DFT results

formula; case; method; remark; initial-state Ga 1s core-level binding energy shift relative to the Ga average in the defect-free film [eV]; ΔEB(Ga 1s, initial state) with respect to the same site in the defect-free cell [eV]
amorphous InGaZnO4 cooled from the melt at 270 K/ps; "Ga atom (bonded to 4 O; 2.80 Å from the defect) at interstitial H (charge -1; as a hydroxyl; nearest metals Ga at 2.5 Å, Ga at 2.6 Å, Zn at 2.6 Å, Ga at 2.8 Å and Zn at 2.9 Å)"; r2SCAN; "not checked against measurements; a learned potential made the glass; it may ionize in a larger cell; metals trap two of the electrons, and in HSE06 such forms are almost never as stable as charge +1; without the cell's charged background, about 0.2 eV higher per unit of positive charge; with the core hole its sign may differ"; 0.01; 0.03